First-principles data

Formula	Case	Theory	Remark	Quintet-to-triplet electronic energy change [eV]
gaseous RuCl2(OH)⁻	quintet, anion of: dichloro(hydroxo)ruthenium	ωB97M-V//ωB97X-D3(BJ)	-	0.20
gaseous CoCl2(C2H4)⁺	quintet, cation of: dichloro(ethylene)cobalt	B2GP-PLYP-D3(BJ)//ωB97X-D3(BJ)	the triplet is spin-contaminated, so the true gap may differ much; a ground state's spin is unsure	0.28
gaseous CoCl2(NH3)⁺	quintet, cation of: amminedichlorocobalt	ωB97M-V//ωB97X-D3(BJ)	the triplet is spin-contaminated, so the true gap may differ much	0.44
gaseous NbI2⁻	quintet, anion of: niobium diiodide	PBE0-D3(BJ)//ωB97X-D3(BJ)	-	0.71
gaseous MoCl2(NH2)⁻	quintet, anion of: amidodichloromolybdenum	r2SCAN-D4//ωB97X-D3(BJ)	-	0.47
gaseous Cr(acac)3⁻	quintet, anion of: tris(acetylacetonato)chromium	ωB97M-V//ωB97X-D3(BJ)	the triplet is spin-contaminated, so the true gap may differ much; a ground state's spin is unsure	0.10
gaseous Fe(allyl)⁻	quintet, anion of: (allyl)iron	r2SCAN-D4//ωB97X-D3(BJ)	the triplet is spin-contaminated, so the true gap may differ much	0.49
gaseous FeOF⁺	quintet, cation of: fluorooxoiron	ωB97M-V//ωB97X-D3(BJ)	the triplet is spin-contaminated, so the true gap may differ much; a ground state's spin is unsure	0.16
gaseous MoF(OH)	name: fluoro(hydroxo)molybdenum	r2SCAN-D4//ωB97X-D3(BJ)	-	0.77
gaseous V(OH)	name: hydroxovanadium	ωB97M-V//ωB97X-D3(BJ)	the triplet is spin-contaminated, so the true gap may differ much	0.39
gaseous IrS⁺	quintet, cation of: iridium monosulfide	r2SCAN-D4//ωB97X-D3(BJ)	the triplet is spin-contaminated, so the true gap may differ much	0.42
gaseous MoCl2(OMe)⁻	quintet, anion of: dichloro(methoxo)molybdenum	r2SCAN-D4//ωB97X-D3(BJ)	-	0.55
gaseous MoMe(CO)⁻	quintet, anion of: carbonyl(methyl)molybdenum	B2GP-PLYP-D3(BJ)//ωB97X-D3(BJ)	a ground state's spin is unsure	-0.07
gaseous CoOI2⁻	quintet, anion of: diiodooxocobalt	r2SCAN-D4//ωB97X-D3(BJ)	the triplet is spin-contaminated, so the true gap may differ much	0.87
gaseous Mo(CO)(N2)	name: carbonyl(dinitrogen)molybdenum	r2SCAN-D4//ωB97X-D3(BJ)	a ground state's spin is unsure	0.19
gaseous OsCl⁻	quintet, anion of: osmium monochloride	r2SCAN-D4//ωB97X-D3(BJ)	the triplet is spin-contaminated, so the true gap may differ much	0.61
gaseous CoCl2(NMe3)⁺	quintet, in loosely held pieces, cation of: dichloro(trimethylamine)cobalt	ωB97M-V//ωB97X-D3(BJ)	the triplet is spin-contaminated, so the true gap may differ much; a ground state's spin is unsure	0.46
gaseous FeOBr⁺	quintet, cation of: bromooxoiron	ωB97M-V//ωB97X-D3(BJ)	the triplet is spin-contaminated, so the true gap may differ much	0.45
gaseous Nb(OMe)	name: methoxoniobium	PBE0-D3(BJ)//ωB97X-D3(BJ)	the triplet is spin-contaminated, so the true gap may differ much	0.53
gaseous CoCl2(OMe2)⁺	quintet, cation of: dichloro(dimethyl ether)cobalt	r2SCAN-D4//ωB97X-D3(BJ)	the triplet is spin-contaminated, so the true gap may differ much	1.09
gaseous MoMe3⁻	quintet, anion of: trimethylmolybdenum	ωB97M-V//ωB97X-D3(BJ)	the triplet is spin-contaminated, so the true gap may differ much; a ground state's spin is unsure	0.12
gaseous MoMeF2⁻	quintet, anion of: difluoro(methyl)molybdenum	PBE0-D3(BJ)//ωB97X-D3(BJ)	-	0.37
gaseous RuMe⁺	quintet, cation of: methylruthenium	PBE0-D3(BJ)//ωB97X-D3(BJ)	a ground state's spin is unsure	0.27
gaseous Mo(CO)(NH3)	name: ammine(carbonyl)molybdenum	PBE0-D3(BJ)//ωB97X-D3(BJ)	-	0.40